When tetragonal Ga$_{4}$Au$_{3}$PtCa$_{2}$ (P-4m2, tetragonal) is calculated with r²SCAN, the colour CIELAB (L*) is 87, the colour CIELAB (a*) is -2, the colour CIELAB (b*) is 7 and the colour CIELAB (C*) is 7.
We ran r2SCAN+rVV10 on triclinic C$_{6}$H$_{2}$ClLi$_{2}$N$_{9}$ (P1, triclinic) and found that its energy of formation is -0.34 eV/atom.
When CoP4O12 (P21) is calculated with r2SCAN+U, the energy of formation is -2.02 eV/atom.
When cubic nickel hexacyanoplatinate (Fm-3m, cubic) is calculated with r²SCAN, the mean Bader charge (Ni) is 1.42 e, the mean Bader charge (Pt) is 1.08 e, the mean Bader charge (C) is 0.94 e and the mean Bader charge (N) is -1.36 e.
When orthorhombic Mn$_{5}$As$_{4}$ (Cmc2$_{1}$, orthorhombic) is calculated with r²SCAN, the resistivity times mean free path along worst axis is 55.3 ×10⁻¹⁶ Ω m² and the spin polarisation of current is 33 %.
When orthorhombic NiNbTe$_{5}$ (Cmcm, orthorhombic) is calculated with r2SCAN+rVV10, the interband ε2 (0.5 eV) is 40, the interband ε2 (0.75 eV) is 33, the interband ε2 (1 eV) is 28, the interband ε2 (1.25 eV) is 20, the interband ε2 (1.5 eV) is 16 and the interband ε2 (2 eV) is 14.
When rhombohedral PuPb$_{2}$RbO$_{6}$ (R3, rhombohedral) is calculated with r2SCAN+U, the calculated band gap is 1.61 eV.
We ran r²SCAN on TaPt9In2 (P4/mmm) and found that its bulk modulus is 233 GPa.